First-principles data

LAK on r2SCAN geometries predicts that Ce-doped In$_2$O$_3$ (Ia-3, 6.25% of In sites substituted, 1.9×10²¹ cm⁻³) (charge-neutral periodic doping, site bonded to 6 oxygen atoms, cell fixed to the undoped r2SCAN lattice, dopant site symmetry 2, no spin-orbit interaction) (remark: not checked against measurements; another form is close in energy, and other methods may prefer it; dopant states pin the Fermi level, so the carrier count is an estimate) has a mean energy of the minority-spin Ce f level in the conduction band (above the valence band edge) of 5.15 eV, a bottom of the minority-spin Ce f level in the conduction band (above the valence band edge) of 4.54 eV, a top of the minority-spin Ce f level in the conduction band (above the valence band edge) of 5.61 eV, a filling of the minority-spin Ce f level in the conduction band of 0.0 % and a share on Ce of the minority-spin Ce f level in the conduction band of 86 %.
HSE06 ΔSCF on r2SCAN+rVV10 geometries predicts that a C atom (in C2H6N; bonded to 3 H and N; one of 2 alike) of the adsorbed product of the step Hf(NMe2)3* → Hf(NMe2)2* + NMe2* (earlier: Hf(NMe2)4 dissociates at its bond to NMe2) on bare Ge(100), with buckled dimers (p(2×2)) (coverage 0.78 per nm²) (remark: not checked against measurements; the product may have lower forms) has a carbon 1s core-electron binding-energy shift relative to C bonded to 3 H and N in gaseous Hf(NMe2)4, averaged over 8 such atoms of -0.83 eV.
PBEsol on r2SCAN+rVV10 geometries gives a free-standing (110) film of 6 cation layers cut from rutile (P42/mnm) TiO2 (2×1 cell, bare, doped with 2 Dy for Ti and 1 O vacancy per 38 Å² cell, dopants in the outermost cation layer) (remark: not checked against measurements; includes a lasting rearrangement of the host) a solution energy (taking up bixbyite Dy2O3 and giving off rutile TiO2) of 0.342 eV per Dy and a Δ(E$_{vac}$,near − E$_{vac}$,far) on doping (faces near to and far from the dopants) of -0.49 eV.
r2SCAN+rVV10//rev-vdW-DF2 gives the reaction SiH2I2* → SiH2I* + I* on Si-terminated PtSi(011) (axes b < a < c) precovered with 3.8 CH3 per nm² (1.58 nm² cell) (remark: the same calculation in rev-vdW-DF2 missed its lab check on clean surfaces' barriers; it binds differently on the clean surface) a ΔE$_{TS}$ relative to the clean surface (gas-phase reference for both) of 0.06 eV.
binary-encounter-Bethe (BEB) theory on G0W0 levels//ωB97X-D3(BJ) predicts that gaseous SeH(NEtMe) (name: (ethylmethylamido)hydridoselenium) (remark: not checked against measurements) has a Maxwellian-averaged ionization rate coefficient at an electron temperature of 2 eV of 6e-16 m³/s, a Maxwellian-averaged ionization rate coefficient at an electron temperature of 3 eV of 4.2e-15 m³/s, a Maxwellian-averaged ionization rate coefficient at an electron temperature of 5 eV of 2.5e-14 m³/s and a Maxwellian-averaged ionization rate coefficient at an electron temperature of 10 eV of 1.2e-13 m³/s.
HSE06 (partly with r2SCAN force constants) + T-matrix and Boltzmann transport gives the point defect C$_{\mathrm{O}}$ in β-Ga$_2$O$_3$ (3-coordinated O site (2 tetrahedral Ga neighbours), q = -1, spin-polarized with 1 unpaired electron, phonon–free-carrier scattering excluded, N$_{defect}$ = 1×10²⁰ cm⁻³) (remark: the same calculation in r2SCAN missed its lab check on dopants that give free carriers; the defect's scattering is probably a little low; leaves out scattering by the defect's spin or reorientation) an average inverse phonon lifetime due to defects at 1.5 THz of 0.41 ns⁻¹, an average inverse phonon lifetime due to defects at 2 THz of 1.9 ns⁻¹, an average inverse phonon lifetime due to defects at 3 THz of 18 ns⁻¹, an average inverse phonon lifetime due to defects at 4 THz of 45 ns⁻¹ and an average inverse phonon lifetime due to defects at 6 THz of 37 ns⁻¹.
r2SCAN ΔSCF on r2SCAN+rVV10 geometries predicts that an N atom (in C4H12NO3Si; bonded to H, C and Si; accepting an H bond from O, donating an H bond to O) of the adsorbed product of the step O-SiH2(NHtBu)* + O3 → O-SiH(NHtBu)(OOOH)* (earlier: SiH2(NHtBu)2 binds at O-H and loses NHtBu as tBuNH2) on α-cristobalite SiO2(101) with 4.9 single silanols per nm² (coverage 0.61 per nm²) (remark: its lab check passed, but had no case like this; the product may have lower forms) has a N 1s BE (vs. E$_{vac}$ of the adsorbate-free surface, one-point calibration to experiment) of 404.20 eV.
PBEsol predicts that the band of the in-plane vibration of H bonded to three Mo (mixed with the up-and-down vibration of H bonded to three Mo; 2 modes per cell) at the reacting site before the step Me* + H* → CH4 (earlier: CH4 dissociates at a bond to H) on Mo(110) (clean) (cell area 1.1 nm²) (remark: not checked against measurements) has an out-of-plane IR intensity per cell of 0.5 km/mol.